Calculated properties

KCu3Sb2 (C2/m), (201) face by r2SCAN meta-GGA (remark: perhaps lowered by a distortion) -> surface energy 0.36 J/m²
PrPd3Zn2 (P6/mmm), (21-31) face by r2SCAN meta-GGA -> surface energy 1.34 J/m²
Ti15RuS32 (R-3m), (10-11) face by r2SCAN meta-GGA -> surface energy 0.44 J/m²
LaIr2As2 (P4/nmm), (102) face by r²SCAN+rVV10 -> surface energy 1.25 J/m²
MgSb4O8 (P-1), (001) face by r2SCAN meta-GGA (remark: perhaps lowered by a distortion) -> surface energy 0.12 J/m²
ZnMo2O4 (Ima2), (110) surface by r2SCAN meta-GGA -> surface energy 1.56 J/m²
Nb2W3Mo4 (P-3m1), (10-12) surface by r2SCAN meta-GGA -> surface energy 3.28 J/m²
Al3BC (P6_3/mmc), (10-11) face by r2SCAN meta-GGA -> surface energy 1.95 J/m²
AgGaAl2 (R-3m), (10-14) face by r2SCAN meta-GGA -> surface energy 0.61 J/m²
Bi17In6GaO36 (P1), (100) face by r2SCAN meta-GGA (remark: perhaps lowered by a distortion) -> surface energy 0.44 J/m²
HfNbN2 (P4/mmm), (210) face by r2SCAN meta-GGA -> surface energy 1.85 J/m²
half-Heusler magnesium silver antimonide, (100) face by r2SCAN meta-GGA -> surface energy 0.65 J/m²
Ag2In2SiSe6 (Cc), (010) face by r²SCAN+rVV10 -> surface energy 0.58 J/m²
Lu12BiSb3O28 (C2/m), (40-1) face by r2SCAN meta-GGA -> surface energy 1.19 J/m²
Ca2Zn5Si (Amm2), (010) surface by r2SCAN meta-GGA -> surface energy 1.02 J/m²
Ti3O4F (C2/m), (20-1) face by r2SCAN meta-GGA -> surface energy 0.91 J/m²
CuAl2-type iron digermanide, (101) face by r2SCAN meta-GGA -> surface energy 1.04 J/m²
KP3O8 (P-3), (0001) face by r2SCAN meta-GGA -> surface energy 0.37 J/m²
indium bismuthide (P4/nmm), (001) face by r²SCAN+rVV10 -> surface energy 0.33 J/m²
spinel magnesium manganite (I4_1/amd), (001) face by r2SCAN meta-GGA -> surface energy 0.92 J/m²
Mg2Ga2SeS4 (P3m1), (0001) face by r²SCAN+rVV10 -> surface energy 0.13 J/m²
La9Al5S21 (P63), (11-20) surface by r2SCAN meta-GGA -> surface energy 0.74 J/m²
K2V3O8 (P4bm), (201) face by r2SCAN meta-GGA (remark: may be polar) -> surface energy 0.53 J/m²
CdSnBi2 (I-42d), (213) face by r2SCAN meta-GGA -> surface energy 0.37 J/m²
BaAg2GeTe4 (I222), (031) face by r2SCAN meta-GGA -> surface energy 0.32 J/m²
Nb4NiSi (P4/mcc), (112) face, spin-unpolarized by r2SCAN meta-GGA -> surface energy 2.53 J/m²
Zr2Pd3Cd (P4mm), (112) face by r2SCAN meta-GGA -> surface energy 1.67 J/m²
AgCu2AsS4 (I-42m), (213) surface by r2SCAN meta-GGA (remark: may be polar) -> surface energy 0.38 J/m²
Gd3B2N4 (Immm), (101) face by r2SCAN meta-GGA -> surface energy 1.62 J/m²
TiPdGe (Pnma), (101) face by r2SCAN meta-GGA -> surface energy 1.90 J/m²
Sc2GaTe (P6_3/mmc), (10-10) face by r²SCAN+rVV10 -> surface energy 0.57 J/m²
NaCa2Ge3O8(OH) (P-1), (010) face by r2SCAN meta-GGA -> surface energy 0.73 J/m²